Calculated properties

With PET-MAD-S 1.6 (machine-learned potential), we obtain for InGaAl4N6 [Cm] a frequency of the lowest Γ-point optical mode (negative values denote imaginary frequencies) of 110.9 cm-1.